Computed values

[r2SCAN] amorphous Al₀.₆P₀.₄O₁.₉ on top of gallium nitride (remark: a learned potential made the glass): dielectric layer mass density = 2.28 g/cm3, gate dielectric optical permittivity ε_opt = 2.17
[r2SCAN] amorphous Lu₀.₉La₀.₁O₁.₅ on top of gallium nitride (remark: a learned potential made the glass): dielectric layer mass density = 8.95 g/cm3, gate dielectric optical permittivity ε_opt = 3.77
[r2SCAN] amorphous AlGaO₃ on top of gallium nitride (remark: a learned potential made the glass): dielectric layer mass density = 3.89 g/cm3, gate dielectric optical permittivity ε_opt = 2.94
[r2SCAN] amorphous Ca₀.₅La₀.₅O₁.₀₇N₀.₁₂ on top of 4H-SiC (remark: a learned potential made the glass): dielectric layer mass density = 4.38 g/cm3, gate dielectric optical permittivity ε_opt = 3.83
[r2SCAN] amorphous lanthanum disilicate on top of 4H-SiC (remark: a learned potential made the glass): dielectric layer mass density = 4.48 g/cm3, gate dielectric optical permittivity ε_opt = 3.16
[r2SCAN] amorphous Si₀.₅Y₀.₅O₁.₅N₀.₁₇ on top of 4H-SiC (remark: a learned potential made the glass): dielectric layer mass density = 3.87 g/cm3, gate dielectric optical permittivity ε_opt = 3.18
[r2SCAN] amorphous Zr₀.₆Sc₀.₄O₁.₈ on top of 4H-SiC (remark: a learned potential made the glass): dielectric layer mass density = 4.49 g/cm3, gate dielectric optical permittivity ε_opt = 4.21